Calculated properties

Sc₂S₃(0 1 0) surface (space group Fddd, #70), t_film = 7.7 Å / DFT-LDA / VBM depth below vacuum: 5.71 eV
Mg3CdCu6Si2 (space group P3m1) / HSE (remark: doubtful: it includes the strain energy of another functional's geometry) / heat of formation: -0.19 eV atom⁻¹
Zr₅O₈ (space group R3̄m, #166) / GGA-PBEsol / mean atomic volume: 13.1 Å³ per atom
Mg2Cr3GaS8 (space group R-3m) / PBEsol+DMFT (remark: not the ground state) / largest lasting magnetic moment of any d shell in the paramagnetic regime: 3.134 μB / max. instantaneous d moment: 3.336 μB